First-principles data

Crystal, Symmetry, Theory, Result
Ba2TaMoO6, P-3m1, r2SCAN meta-GGA, density 7.52 g/cm³; energy above competing phases 47 meV/atom; cohesive energy 6.41 eV/atom
BaVN2, "P4/nmm, tetragonal", r2SCAN meta-GGA, density 5.80 g/cm³